{"formula": "barium tantalum nitride (Ba2TaN3)", "sg": "C2/c, #15", "case": "(001)-oriented surface, thickness t = 13.2 Å", "xc": "HSE06 hybrid DFT", "valence band maximum below the vacuum level [eV]": 4.09}
{"formula": "Ni2Ag2In5Bi intermetallic", "sg": "P3m1, #156", "case": "(11-20)-oriented surface, thickness t = 9.0 Å", "xc": "r2SCAN meta-GGA", "surface energy σ [J/m2]": 0.52}
{"formula": "BaIrPtGa2 intermetallic", "sg": "P4/nmm, #129", "case": "(100)-oriented surface, thickness t = 10.9 Å", "xc": "r2SCAN+SOC", "density of states N(E) averaged over approximately EF ± 0.2 eV [states/eV per atom]": 0.487}
{"formula": "strontium palladium zinc silicide (Sr2Pd4ZnSi3)", "sg": "P-4m2, #115", "case": "Bi dopant on a Si site (BiSi) (4-fold site), substitution level 1/12", "xc": "PET-OMat-S (machine-learned potential)", "substitutional energy [eV]": 0.30}
{"formula": "germanium disulphide", "sg": "P42/nmc, #137", "case": "C dopant on a S site (CS), substitution level 1/16", "xc": "PBEsol+D3", "remark": "doubtful: it includes the strain energy of another functional's geometry", "substitutional energy [eV]": 5.05}
{"formula": "FrAgS", "sg": "Cmcm", "case": "(100) surface, 10.7 Å film", "xc": "HSE12", "valence band maximum below the vacuum level [eV]": 4.85}
{"formula": "CsK3Ac4Cl16", "sg": "R-3m", "xc": "GGA-PBEsol", "remark": "doubtful", "harmonic mean of the directional hole effective masses [m_0]": 5.007}
{"formula": "Ge2BiInTe5", "sg": "P3m1", "case": "Zn substituting for In, 1 in 4", "xc": "rVV10", "substitutional energy [eV]": -0.02}
{"formula": "hafnium ruthenium cobalt boride (HfRuCo2B)", "sg": "P2/m, #10", "case": "Al dopant on a B site (AlB), substitution level 1/6", "xc": "r2SCAN meta-GGA", "M_tot per cell [μB]": 6.648, "largest atomic spin magnetic moment [μB]": 0.848}
{"formula": "wolframite-type gallium orthoniobate", "xc": "HISS+SOC", "calculated band gap Eg [eV]": 5.57}
{"formula": "(010)-oriented Ga3Al2N2Sb3 surface", "sg": "Cm, #8", "case": "thickness t = 7.7 Å", "xc": "r2SCAN meta-GGA", "electron affinity χ [eV]": 3.74}
{"formula": "(010)-oriented Ga2Ge2O7 surface", "sg": "C2/m, #12", "case": "thickness t = 12.8 Å", "xc": "SevenNet-0 (machine-learned potential)", "surface energy σ [J/m2]": 0.70}
{"formula": "Cu3AgZn2Si2S8", "sg": "P1, #1", "xc": "PET-OMat-S+D3(BJ) (machine-learned potential)", "volume [Å3/atom]": 18.3}
{"formula": "uranium palladium sulfide (UPd2S4)", "sg": "C2/c, #15", "xc": "PBEsol+SOC", "remark": "doubtful: the moment doesn't fit the electron count, so bands are partly filled on this k-mesh", "largest atomic spin magnetic moment [μB]": 1.482, "maximum on-site orbital magnetic moment (absolute value) [μB]": 2.346}
{"formula": "diindium trisulfide", "sg": "Cmc21, #36", "case": "2D sheet, 2 ML", "xc": "HSE06+D3", "cleavage energy Ecl [J/m2]": 0.24}
{"formula": "V3W5 intermetallic", "sg": "P4/mmm, #123", "xc": "GGA-PBEsol", "density of states N(E) averaged over approximately EF ± 0.2 eV [states/eV per atom]": 0.516, "Voigt–Reuss–Hill shear modulus [GPa]": 105.6, "Young's modulus E in the Hill approximation [GPa]": 281.0, "single-crystal elastic constant C11 [GPa]": 463.9, "single-crystal elastic constant C12 [GPa]": 180.4, "single-crystal elastic constant C13 [GPa]": 183.1}